r2SCAN+rVV10 predicts that the reaction O-[C3H9Si]* + Hf(OiPr)4 → O-Hf(OiPr)3* + [C3H9Si]OiPr (Hf(OiPr)4 = tetraisopropoxohafnium) at a full inhibitor layer of (dimethylamino)trimethylsilane (bound by SiMe3(NMe2) + H* → SiC3H9* + C2H7N; 2.8 per nm²) on a-SiO2 slab with 4.1 surface OH per nm² (1.45 nm² cell) (remark: an unconfirmed saddle; one patch of a glass that a learned potential made; the slab has a lower form) has a qB(reacting Si, TS) from Bader charge analysis of 2.99 e and a qB(reacting Hf, TS) from Bader charge analysis of 2.65 e.
r2SCAN+rVV10 predicts that the etch step (*N)2(*NH)SiCl + HF(g) + NH3(g) → (*N)2(*NH)SiF + HCl(g) + NH3(g) (HF replacing Cl, with NH3 as the proton's relay) on β-Si3N4(0001) with 6.0 Cl and 6.0 NH per nm² (1.50 nm² cell) (remark: the saddle covers only a later part of the step; charges from the smooth valence density) has a Bader charge QB (reacting Si, TS) of 3.06 e, a Bader charge QB (reacting Cl, TS) of -0.72 e, a Bader charge QB (reacting F, TS) of -0.86 e and a Bader charge QB (reacting N, TS) of -1.29 e.
r2SCAN+rVV10 gives the reaction SiHCl3(g) → SiHCl2* + Cl* (dissociative adsorption) at two neighbouring top atoms (bare C and bare C) on otherwise H-covered 4H-SiC(000-1) (0.98 nm² cell) (remark: its electronic state is in doubt) a net charge of the reacting Si atom from Bader analysis of the transition state of 2.83 e and a net charge of the reacting Cl atom from Bader analysis of the transition state of -0.71 e.